formula; symmetry; functional; reflectance at 450 nm [%]; reflectance at 550 nm [%]; reflectance at 633 nm [%]; reflectance at 650 nm [%]
ZrNb2Mo; P4/mmm; DFT-r2SCAN; 59; 59; 63; 64
WRu6Al5; Cmmm; DFT-r2SCAN; 51; 43; 41; 40
MgAuAl4Ge2; R-3m, rhombohedral; DFT-r2SCAN; 50; 46; 42; 41
Hf6N; P-31m, trigonal; DFT-r2SCAN; 52; 54; 49; 50
Zr6CoNi; I4/mmm, tetragonal; DFT-r2SCAN; 53; 58; 63; 64
SrCa2Ga3; Cmmm, orthorhombic; DFT-r2SCAN; 57; 64; 71; 70
BaSc2Pd9; R-3m, rhombohedral; DFT-r2SCAN; 55; 56; 60; 60
Sc3SiN; Pm-3m, cubic; DFT-r2SCAN; 35; 28; 44; 48